[Sn(C$_6$H$_4$O$_7$)(H$_2$O)]²⁻(aq) (distorted seesaw, singlet, ligand bound by 1 alcohol O and 2 carboxyl O; ligand, in any protonation state: citrate) was studied in ωB97M-V/SMD//B3LYP-D4 with no outer waters, where its IAO net charge q(Sn) equals 1.08 e, its IAO charge on the citrate ligand equals -3.09 e, its IAO fragment charge of coordinated H2O equals 0.01 e and its intrinsic atomic orbital (IAO) charge of the most positive hydrogen equals 0.407 e.